Calculated properties

Within TPSS, Al$_3$BN$_4$ in P$\bar{4}$3m is found to have an enthalpy of mixing ΔH$_{mix}$ from the F$\bar{4}$3m end members BN and AlN of 216.3 meV per atom.

Within r2SCAN, AlBN$_2$ in P$\bar{4}$m2 (remark: doubtful: it includes the strain energy of another functional's geometry) is found to have an enthalpy of mixing ΔH$_{mix}$ from the F$\bar{4}$3m end members BN and AlN of 352.3 meV per atom.

AlB$_3$N$_4$ in P$\bar{4}$3m was studied in r2SCAN (remark: doubtful: it includes the strain energy of another functional's geometry), where its enthalpy of mixing ΔH$_{mix}$ from the F$\bar{4}$3m end members BN and AlN equals 310.9 meV per atom.